DFT results

compound	space group	case	functional	remark	result
Zn₂Zr₃O	P4₁32, no. 213	(001) slab, film thickness 3.6 Å	HSE06	doubtful: it includes the strain energy of another functional's geometry	surface energy 1.9 J/m²
MgAgCu2	I-4m2	(100) surface, 5.8 Å film	LDA	doubtful: it includes the strain energy of another functional's geometry	surface energy 1.4 J/m²
IrZr₁₀Sb₅	C2, no. 5	-	optPBE-vdW	-	density of states within about 0.4 eV of the Fermi level 0.820 states/eV per atom
Pt₂Th	I4/mmm, no. 139	(001) slab, film thickness 7.2 Å	LDA	doubtful: it includes the strain energy of another functional's geometry	surface energy 1.3 J/m²
Ta₉AsTe₁₇	Cm, no. 8	-	optB88-vdW	-	density of states within about 0.4 eV of the Fermi level 0.409 states/eV per atom
PtMgBaGe₂	I-4m2, no. 119	(100) slab, film thickness 8.8 Å	LDA	doubtful: it includes the strain energy of another functional's geometry	surface energy 0.9 J/m²
Ca3Mg4	P63/m	(10-10) surface, 8.1 Å film	TM	-	computed band gap 0.0 eV
Cu2HgGeSe2Te2	C2	I substituting for Te, 1 in 8	r2SCAN	-	substitution energy 0.5 eV
RbAlS2	C2/c	-	PBEsol	-	transverse speed of sound in a polycrystal 1.832 km/s; elastic Debye temperature 200.9 K
IrRuYB₂	I-4m2, no. 119	-	r2SCAN	-	density of states within about 0.4 eV of the Fermi level 0.285 states/eV per atom
VNbCSn	P-6m2	(11-20) surface, 6.3 Å film	HSE06	-	computed band gap 0.0 eV
InGaTe	P3m1	-	MACE-MPA-0 (machine-learned potential)	-	shear modulus (Hill average) 17.99 GPa; Young's modulus (Hill average) 43.87 GPa; elastic constant C11 48.90 GPa; elastic constant C12 7.94 GPa; elastic constant C13 19.47 GPa; elastic constant C33 43.34 GPa
Hf3ZnGa3	C2/m	Ge substituting for Ga (next to 1 Ga, 5 Hf and 3 Zn), 1 in 18	SevenNet-0 (machine-learned potential)	-	substitution energy 0.0 eV
Mn2AuS4	Fd-3m	Ag substituting for Au, 1 in 4	PET-OMat-S (machine-learned potential)	-	substitution energy -0.2 eV
ordered Sc₄.₅In₁.₅N	P-3m1, no. 164	Bi incorporated on the In sublattice (Bi_In) (site 2 of 2), site fraction 1/6	r2SCAN	-	lattice constant a 6.355 Å; lattice constant c 7.798 Å; mean distance from the doped site to its 12 nearest neighbours 3.196 Å; change in volume per atom 0.339 %
Ca₃AsClBr₂	P4/mmm, no. 123	Ge incorporated on the As sublattice (Ge_As), site fraction 1/4	r2SCAN	-	net spin moment of the cell 0.932 μB; largest spin moment on one atom 0.381 μB